DFT results

At the DFT-PBE level, a neutral Li vacancy (10-fold site) in Li2ZnSi3 [Cm] (24-atom cell) shows a mean outward shift of the defect site's first shell of neighbours of -0.040 Å and a largest shift of a host atom of 0.119 Å.
According to SevenNet-0 (machine-learned potential), LaY2Al3O9 [P-3m1] has an energy of formation of -3.26 eV/atom.
According to DFT-PBE, the (010) face of Ga2AlAs3 [Imm2] (thickness t = 6.1 Å) has an electron affinity of 4.85 eV.
According to r²SCAN+D3(BJ), GaHfP2F [Amm2] has a volume of 18.7 Å³/atom.
According to DFT-PBEsol, Sc4AlInN6 [C2/m] has a volume of 10.9 Å³/atom.
At the HSE06@PBE level, the (100) face of GaAl2As3 [I-4m2] (thickness t = 4.0 Å) shows an electron affinity of 3.46 eV.
According to PW91, the (001) face of fcc indium (thickness t = 12.0 Å) has a work function of 4.00 eV. Experimentally, In (tetragonal, I4/mmm) has a work function of 4.12 eV.
At the DFT-PBEsol level, CuZnCdScS4 [I-4] shows an energy of mixing from CuZn2ScS4 and CuCd2ScS4 in the I-42m structure of -0.101 meV/atom and a highest zone-centre vibration of the computed cell of 355.0 cm⁻¹.
At the DFT-PBEsol level, the (11-20) face of WC-type niobium nitride (thickness t = 7.3 Å) shows a surface energy of 3.21 J/m2.
At the DFT-PBEsol level, Mg4S3Te [Pm] (remark: doubtful) shows a hole mass (harmonic mean over directions) of 0.662 m_e.
At the r²SCAN+SOC level, the (0001) face of hexagonal tantalum disilicide (thickness t = 6.6 Å) (remark: doubtful: it includes the strain energy of another functional's geometry) shows a surface energy of 2.49 J/m2.
At the DFT-PBE level, the (001) surface of rock-salt PbTe [Fm-3m] (9.6 Å film) shows an ionization energy of 4.45 eV. Experiment gives PbTe (Fm-3m) an ionisation energy of 5 eV (photoemission threshold).